α-Al₂O₃, Be_Al, charge state +3, off-center Be, phonon-carrier scattering neglected, directionally averaged; r²SCAN + T-matrix and Boltzmann transport (remark: this method missed its lab check on dopants that give free carriers; the defect's scattering is probably a little low); lattice thermal conductivity (LTC) with 1 × 10^17 defects/cm^3 at room temperature 39.5 W/m-K; lattice thermal conductivity κL (300 K, 1e18 defects/cm³) 39.3 W/m-K; phononic thermal conductivity at room temperature with 1 × 10¹⁹ defects per cubic centimetre 37.9 W/m-K; lattice contribution to the thermal conductivity at room temperature with 1 × 10²⁰ defects per cm³ 29.1 W/m-K; phononic thermal conductivity at room temperature with 1 × 10²¹ defects per cubic centimetre 14.1 W/m-K
4H-SiC, Sn_C, 4H polytype, C(h) site, q = +2, no phonon-carrier scattering, defect concentration 1×10²⁰ cm⁻³, directionally averaged; PBEsol (partly with r²SCAN force constants) + T-matrix and Boltzmann transport (remark: the same calculation in r2SCAN missed its lab check on dopants that give free carriers; the defect's scattering is probably a little low; rough, as its electronic state depends on the k-points; the force constants are rough; sensitive to a small gap between the defect's levels); lattice thermal conductivity κL at room temperature including only the force-constant perturbation of the defect 130 W/m-K
w-AlN, Mo_Al, defects of charge +3 at 1×10²⁰ cm⁻³, no scattering by free electrons or holes, mean over crystal directions; r²SCAN + T-matrix and Boltzmann transport (remark: this method missed its lab check on dopants that give free carriers); lattice thermal conductivity at room temperature with defect scattering from the mass difference only 158 W/m-K
cubic BN in #216, Oᵢ, charge state -2, free-carrier scattering neglected, defect concentration 1 × 10²⁰ cm⁻³; r²SCAN + T-matrix and Boltzmann transport (remark: this method missed its lab check on dopants that give free carriers; the defect's scattering is probably a little low); lattice thermal conductivity κL at room temperature with the defect modeled as a massless force-constant perturbation 305 W/m-K